Computed values

## Ge2PtS2Te2 (C2/m), ultrathin sheet, 1 layer
BEEF-vdW results
conduction band minimum below the vacuum level: 5.15 eV

## (001) CsBH4 surface (F-43m), 10.8 Å film
HSE results
conduction band minimum below the vacuum level: 0.64 eV

## (110) xenotime HoPO4 surface, 4.9 Å film
HSE results
conduction band minimum below the vacuum level: 2.65 eV

## InGaSe3 (C2/m), sheet, 1 layer
EV93 results
conduction band minimum below the vacuum level: 4.29 eV

## ScTeI, Te-site S (S_Te) in a sheet, 1 in 12
GGA-PBEsol results
remark: doubtful
conduction band minimum below the vacuum level: 4.51 eV

## (11-20) Zn2Cd3SeTe4 surface (R3m), 8.8 Å film
SCAN+rVV10 results
conduction band minimum below the vacuum level: 3.85 eV

## (010) AlIn2NP2 surface (Imm2), 9.8 Å film
HSE results
conduction band minimum below the vacuum level: 4.12 eV

## (100) NbAsO5 surface (P4/n), 9.9 Å film
GGA-PBEsol results
conduction band minimum below the vacuum level: 5.51 eV

## LiCl, (110) surface slab, about 12 Å thick, with Ag for the outermost Li
GGA-PBEsol results
conduction band minimum below the vacuum level: 4.04 eV

## ZnGeN2 (I-42d), (110) surface, 4.8 Å film
HSE results
conduction band minimum below the vacuum level: 3.85 eV

## Ba2Se3 (P-1), (001) surface, 13.0 Å film
GGA-PBEsol results
conduction band minimum below the vacuum level: 2.43 eV

## (11-20) AlIn3N3P surface (P3m1), 7.1 Å film
r²SCAN results
conduction band minimum below the vacuum level: 4.34 eV

## RbBS2, (11-20) surface slab, about 8 Å thick, with Cs for the outermost Rb
sX-LDA results
conduction band minimum below the vacuum level: 1.17 eV

## Al2Se3 (Imm2), (110) surface, 7.3 Å film
TASK results
conduction band minimum below the vacuum level: 2.93 eV

## (110) Li2SiO3 surface (Cmc2_1), 4.7 Å film
PBE0@PBE results
conduction band minimum below the vacuum level: 1.13 eV

## Ni3MgF8 (R-3m), ultrathin sheet, 2 layers
r2SCAN+rVV10 results
conduction band minimum below the vacuum level: 4.77 eV

## (110) VTiO4 surface (Pmc2_1), 10.4 Å film
BEEF-vdW results
conduction band minimum below the vacuum level: 5.42 eV

## PoBiBr (P3m1), ultrathin sheet, 1 layer
rVV10 results
remark: doubtful
conduction band minimum below the vacuum level: 4.10 eV

## CdBr2 (R-3m), sheet, 3 layers
r2SCAN+rVV10 results
conduction band minimum below the vacuum level: 3.95 eV

## (010) Bi2BaO6 surface (Fddd), 6.1 Å film
HSEsol results
conduction band minimum below the vacuum level: 4.57 eV

## Hf5Se6Te4 (Cm), ultrathin sheet, 2 layers
HSE06+D3(BJ) results
remark: doubtful: this k-mesh is coarse for a metal
conduction band minimum below the vacuum level: 4.78 eV

## P, sheet
EV93 results
conduction band minimum below the vacuum level: 3.74 eV

## ThOI2 (R3m), ultrathin sheet, 2 layers
r2SCAN+D3(BJ) results
conduction band minimum below the vacuum level: 4.13 eV

## (100) Cd3Mg2Se2Te3 surface (I-4m2), 4.5 Å film
WC results
conduction band minimum below the vacuum level: 3.65 eV

## CdZn4Se3Te2 (Imm2), (010) surface, 8.4 Å film
vdW-DF-C09 results
conduction band minimum below the vacuum level: 3.80 eV

## (11-20) HgCdMg2Se4 surface (P3m1), 4.3 Å film
HSE results
conduction band minimum below the vacuum level: 3.40 eV

## (11-20) RhLiRb2H6 surface (P-3m1), 11.8 Å film
LDA results
conduction band minimum below the vacuum level: 1.88 eV

## Ga4Te2SeS, ultrathin sheet
GGA-PBEsol results
conduction band minimum below the vacuum level: 3.97 eV

## (010) MoNaO3F surface (P2_1/m), 3.7 Å film
HSE06@PBE results
conduction band minimum below the vacuum level: 3.48 eV

## (001) HfKO3 surface (C2/c), 8.3 Å film
HSE12s results
conduction band minimum below the vacuum level: 1.92 eV

## CrPS3Te (C2/m), ultrathin sheet, 2 layers
mTASK results
conduction band minimum below the vacuum level: 4.64 eV

## (10-10) SnLiS2 surface (R-3m), 8.7 Å film
r²SCAN results
conduction band minimum below the vacuum level: 4.44 eV